First-principles data

## SrHN in I4mm
DFT-HSE06 results
length of lattice vector a: 3.785 Å
lattice constant c: 6.006 Å
density: 3.962 g/cm^3
⟨dNN⟩: 1.499 Å